According to PET-OMat-S (machine-learned potential), Cu$_2$GeSSe$_2$ [Cmc2$_1$, orthorhombic] has a volume per atom of 21.0 Å³ per atom.
According to MACE-MPA-0 (machine-learned potential), MoPt [P4/mmm] has a volume per atom of 15.4 Å³ per atom.
According to PET-MAD-S 1.6 (machine-learned potential), Pb3Si4Ge7 [R3m] has a volume per atom of 25.7 Å³ per atom.
According to r²SCAN, CdSnPAs [R3m, rhombohedral] has a volume per atom of 27.2 Å³ per atom.
At the SG4 level, WPtNi$_2$ [I$\bar{4}$m2, tetragonal] shows a volume per atom of 12.7 Å³ per atom.
At the HSE06+D3(BJ) level, TaReS$_3$Te [P3m1, trigonal] shows a volume per atom of 19.1 Å³ per atom.
According to r²SCAN, MgHg$_2$Zn$_2$S$_5$ [I$\bar{4}$m2, tetragonal] has a volume per atom of 22.6 Å³ per atom.
According to r2SCAN-L, CrAu$_3$ [Pm$\bar{3}$m, cubic] has a volume per atom of 17.5 Å³ per atom.
At the AM05 level, In$_4$PAsSb$_2$ [P3m1, trigonal] shows a volume per atom of 30.8 Å³ per atom.
According to r²SCAN, RhIn$_6$ [P4/mmm, tetragonal] has a volume per atom of 23.9 Å³ per atom.
According to PET-MAD-S 1.6 (machine-learned potential), SrRu$_2$O$_6$ [P$\bar{3}$1m, trigonal] ((10$\bar{1}$0)-plane biaxial strain: +0.8%) has a volume per atom of 13.8 Å³ per atom.
At the PET-OMAD-S (machine-learned potential) level, LaAg2Al2 [I4/mmm] (at 6 GPa) (remark: doubtful: it relaxed to a cell whose proportions differ from the given one's by over 8%) shows a volume per atom of 19.3 Å³ per atom.